Calculated properties

1. Mg8PdSi2 (C2/m): DFT (r2SCAN) field gradient Vzz (Pd) 4.66 ×10²¹ V/m², field gradient's asymmetry (Pd) 0.51, quadrupole coupling size (Pd) 74.4 MHz, highest NQR line (Pd) 21.3 MHz, field gradient Vzz (Si) -0.75 ×10²¹ V/m², field gradient's asymmetry (Si) 0.56
2. C8H7NO2 (P2_1, #4): r2SCAN+rVV10 field gradient Vzz (N) -5.93 ×10²¹ V/m², field gradient's asymmetry (N) 0.38, quadrupole coupling size (N) 2.93 MHz, highest NQR line (N) 2.48 MHz
3. RbCeSn2Br8 (rubidium cerium tin bromide) (P-1, #2): r2SCAN+U field gradient Vzz (Rb) -3.02 ×10²¹ V/m², field gradient's asymmetry (Rb) 0.20, quadrupole coupling size (Rb) 9.76 MHz, highest NQR line (Rb) 4.91 MHz, field gradient Vzz (Sn) -12.7 ×10²¹ V/m², field gradient's asymmetry (Sn) 0.24
4. yaroshevskite (Cu9V4O18Cl2): r2SCAN+U field gradient Vzz (Cl) 4.11 ×10²¹ V/m², field gradient's asymmetry (Cl) 0.96, quadrupole coupling size (Cl) 8.12 MHz, highest NQR line (Cl) 4.64 MHz
5. Ti8C3Sb2N3 (P-3m1, #164): DFT (r2SCAN) field gradient Vzz (Sb) -24.3 ×10²¹ V/m², field gradient's asymmetry (Sb) 0.00, quadrupole coupling size (Sb) 319 MHz, highest NQR line (Sb) 95.8 MHz
6. ScAu2Zn2Ga (P-3m1): DFT (r2SCAN) field gradient Vzz (Sc) -2.15 ×10²¹ V/m², field gradient's asymmetry (Sc) 0.00, quadrupole coupling size (Sc) 11.5 MHz, highest NQR line (Sc) 2.46 MHz, field gradient Vzz (Zn) 5.47 ×10²¹ V/m², field gradient's asymmetry (Zn) 0.00
7. Ag(BF4)3 (R3c): DFT (r2SCAN) field gradient Vzz (Ag) 3.03 ×10²¹ V/m², field gradient's asymmetry (Ag) 0.00, field gradient Vzz (B) -1.30 ×10²¹ V/m², field gradient's asymmetry (B) 0.70, quadrupole coupling size (B) 1.28 MHz, highest NQR line (B) 0.688 MHz
8. Mn2ZnN (manganese zinc nitride) (C2/m, #12): DFT (r2SCAN) field gradient Vzz (Mn) 1.42 ×10²¹ V/m², field gradient's asymmetry (Mn) 0.76, quadrupole coupling size (Mn) 11.3 MHz, highest NQR line (Mn) 3.12 MHz, field gradient Vzz (Zn) -4.70 ×10²¹ V/m², field gradient's asymmetry (Zn) 0.36
9. CaZrV2O7 (calcium zirconium vanadium oxide) (C2, #5): r2SCAN+U field gradient Vzz (Ca) 3.16 ×10²¹ V/m², field gradient's asymmetry (Ca) 0.65, quadrupole coupling size (Ca) 3.12 MHz, highest NQR line (Ca) 0.639 MHz, field gradient Vzz (Zr) -6.74 ×10²¹ V/m², field gradient's asymmetry (Zr) 0.58
10. Rh2HfAl intermetallic (P4/mmm, #123): DFT (r2SCAN) field gradient Vzz (Al) -1.00 ×10²¹ V/m², field gradient's asymmetry (Al) 0.00, quadrupole coupling size (Al) 3.53 MHz, highest NQR line (Al) 1.06 MHz
11. Ac4O4(PO4)Cl (Pmn2_1, #31): DFT (r2SCAN) field gradient Vzz (P) 0.73 ×10²¹ V/m², field gradient's asymmetry (P) 0.10, field gradient Vzz (Cl) -4.30 ×10²¹ V/m², field gradient's asymmetry (Cl) 0.35, quadrupole coupling size (Cl) 8.49 MHz, highest NQR line (Cl) 4.33 MHz
12. LaYBi intermetallic (I4/mmm, #139): r2SCAN+rVV10 field gradient Vzz (La) -20.8 ×10²¹ V/m², field gradient's asymmetry (La) 0.29, quadrupole coupling size (La) 104 MHz, highest NQR line (La) 22.0 MHz, field gradient Vzz (Y) -3.96 ×10²¹ V/m², field gradient's asymmetry (Y) 0.00
13. YInO3 (yttrium indium oxide) (R-3c, #167): DFT (r2SCAN) field gradient Vzz (O) 4.26 ×10²¹ V/m², field gradient's asymmetry (O) 0.41, quadrupole coupling size (O) 2.64 MHz, highest NQR line (O) 0.768 MHz
14. TaNbWMo3 intermetallic (P2_1/m, #11): DFT (r2SCAN) field gradient Vzz (Ta) 5.14 ×10²¹ V/m², field gradient's asymmetry (Ta) 0.06, quadrupole coupling size (Ta) 394 MHz, highest NQR line (Ta) 84.4 MHz, field gradient Vzz (Nb) 1.27 ×10²¹ V/m², field gradient's asymmetry (Nb) 0.68
15. RbBrF2 (P6_3/mmc, #194): DFT (r2SCAN) field gradient Vzz (Rb) 6.88 ×10²¹ V/m², field gradient's asymmetry (Rb) 0.00, quadrupole coupling size (Rb) 22.2 MHz, highest NQR line (Rb) 11.1 MHz, field gradient Vzz (Br) 148 ×10²¹ V/m², field gradient's asymmetry (Br) 0.00
16. RhRuSe4 (rhodium ruthenium selenide) (P2_1/c, #14): DFT (r2SCAN) field gradient Vzz (Rh) -3.22 ×10²¹ V/m², field gradient's asymmetry (Rh) 0.27, field gradient Vzz (Ru) -4.54 ×10²¹ V/m², field gradient's asymmetry (Ru) 0.22, quadrupole coupling size (Ru) 50.5 MHz, highest NQR line (Ru) 15.0 MHz